Computed values

Task: estimate the GGA-PBEsol result for a (010) film of KLi2Sb (about 14 Å thick (on the ordered crystal's own axes), with Ag for the outermost Li).
Answer: valence band maximum below the vacuum level 3.71 eV